Simulation summary

B1 BrK, at 1 GPa
functional: r²SCAN
unit cell dimension a: 6.490 Å
theoretical density: 2.892 g/cc
mean nearest-neighbour (NN) spacing: 3.245 Å
shortest K–neighbor distance in the first coordination shell: 3.245 Å
longest K–X distance (X = first-shell neighbor): 3.245 Å
volume change: -5.279 %
lab value: BrK (Fm-3m) at ambient pressure: a = 6.59 Å (298 K); BrK (NaCl type, Fm-3m) at ambient pressure: density = 2.75 g/cm³ (293 K, X-ray)

CdSeTeZn (No. 160)
functional: LDA
formation energy per atom: -0.49 eV per atom

Mn2PI (Cm)
functional: MACE-MPA-0 (machine-learned potential)
remark: doubtful
Debye temperature from elastic constants: 203.9 K

Ga2NP (No. 8)
functional: PBE+D3(BJ)
volume per atom: 15.7 Å³ per atom